DFT results

When MoMn3C (space group P4/mmm) is calculated with r²SCAN, the density is 6.91 g/cm^3, the signed distance to the hull of all other phases (positive above) is 31 meV atom⁻¹, the cohesive energy is 4.63 eV/atom and the DOS at E_F is 0.40 per eV per atom.

We ran r²SCAN+U on YTi2O5 (space group C2/c) and found that its density is 4.35 g/cm^3 and its signed distance to the hull of all other phases (positive above) is 95 meV atom⁻¹.

When HgZnSe2 (space group C2/c) is calculated with r²SCAN, the density is 7.06 g/cm^3 and the cohesive energy is 2.24 eV/atom.

When Mo4Si (space group P213) is calculated with r²SCAN, the density is 9.04 g/cm^3, the signed distance to the hull of all other phases (positive above) is 250 meV atom⁻¹, the cohesive energy is 5.45 eV/atom and the DOS at E_F is 0.66 per eV per atom.

We ran r²SCAN+U on MgMnScO4 (space group P31m) and found that its density is 3.95 g/cm^3 and its signed distance to the hull of all other phases (positive above) is 40 meV atom⁻¹.

We ran r²SCAN on WNF (space group P3) and found that its density is 9.88 g/cm^3, its signed distance to the hull of all other phases (positive above) is 175 meV atom⁻¹, its cohesive energy is 5.81 eV/atom and its DOS at E_F is 0.20 per eV per atom.

We ran r²SCAN on MnFeSi4 (space group P4/mmm) and found that its density is 4.94 g/cm^3, its cohesive energy is 4.65 eV/atom and its DOS at E_F is 0.28 per eV per atom.

When MnCoIr2 (space group P4/mmm) is calculated with r²SCAN, the density is 15.63 g/cm^3, the signed distance to the hull of all other phases (positive above) is 96 meV atom⁻¹, the cohesive energy is 5.70 eV/atom and the DOS at E_F is 0.74 per eV per atom.